Calculated properties

We ran r2SCAN+rVV10 on a surface O atom (bonded to 4 La; 1.1 Å below the adsorbate-free surface's top heavy atom) beside reacted acetic acid (split into C2H3O2 (on La) and H (on O)) on bare hexagonal La2O3(0001) (coverage 0.83 per nm²) (remark: other products may be lower) and found that its shortest O–La bond length is 2.33 Å and its maximum O–La bond length is 2.45 Å.